* RuF5* → RuF4* + F* on Ru(0001) precovered with 15.7 Zn/nm², simulation cell of 1.02 nm² in the surface plane: harmonic transition-state theory on optB88-vdW//rev-vdW-DF2 (remark: the same calculation in rev-vdW-DF2 missed its lab check on clean surfaces' barriers; may be too fast, as any rise to the separated fragments isn't counted) log₁₀ of the surface reaction probability per collision from the gas phase at 300 °C 0.0
* reaction Rh(MeCp)(chd)* → Rh(chd)* + (MeCp)* on Rh(211) precovered with 11.2 H per nm², 1.78 nm² cell, chd: 1,3-cyclohexadiene: harmonic transition-state theory on rev-vdW-DF2 (remark: this method missed its lab check on clean surfaces' barriers; may be too fast, as any rise to the separated fragments isn't counted) log10(reaction probability per collision from the gas) at 300 °C, site blocking by the layer ignored 0.0
* the reaction Ir(EtCp)(cod)* → Ir(cyclo[CCH2CH2CHCHCH2CH2CH])(EtCp)* + H* on Ir(111) precovered with 3.7 CO per nm², 1.61 nm² cell, cod: 1,5-cyclooctadiene: harmonic transition-state theory on optB88-vdW//rev-vdW-DF2 (remark: the same calculation in rev-vdW-DF2 missed its lab check on clean surfaces' barriers; any barrier to entering the layer is left out; may be too fast, as any rise to the separated fragments isn't counted) log10(reaction probability per collision from the gas) at 300 °C, site blocking by the layer ignored 0.0